First-principles data

With r2SCAN+U, we obtain for Mo₂CaO₄ [Pmmn, no. 59] a Pugh's ratio B/G of 2.56, a longitudinal wave speed c_L of 5.65 km/s, a transverse wave speed c_T of 2.86 km/s, a mean sound speed of 3.21 km/s, a Debye temperature (Θ_D) of 402 K and an amorphous limit of the lattice thermal conductivity of 1.1 W/(m K).

With DFT-r2SCAN, we obtain for PdBiSbO₆ [P312, no. 149] a Pugh's ratio B/G of 2.35, a longitudinal wave speed c_L of 5.64 km/s, a transverse wave speed c_T of 2.94 km/s, a mean sound speed of 3.29 km/s, a Debye temperature (Θ_D) of 414 K and an amorphous limit of the lattice thermal conductivity of 1.1 W/(m K).

With r2SCAN+U, we obtain for MnLa₃O₆ [Cmc2₁, no. 36] a Pugh's ratio B/G of 2.40, a longitudinal wave speed c_L of 5.30 km/s, a transverse wave speed c_T of 2.74 km/s, a mean sound speed of 3.07 km/s, a Debye temperature (Θ_D) of 363 K and an amorphous limit of the lattice thermal conductivity of 0.95 W/(m K).

With r2SCAN+rVV10, we obtain for C8H6N3NaO2 [C2/c] a Pugh's ratio B/G of 2.33, a longitudinal wave speed c_L of 4.06 km/s, a transverse wave speed c_T of 2.12 km/s, a mean sound speed of 2.37 km/s, a Debye temperature (Θ_D) of 329 K and an amorphous limit of the lattice thermal conductivity of 1.0 W/(m K).